Simulation summary

* AlB2-type B2Ti (P6/mmm), single point on the r2SCAN geometry: RPA binding energy per atom relative to free atoms 6.31 eV atom⁻¹ [experiment: cohesive energy 6.53 eV per atom (hexagonal, atomization energy from thermochemical data at 298 K)]
* BNaO2 (R-3c): r²SCAN binding energy per atom relative to free atoms 5.66 eV atom⁻¹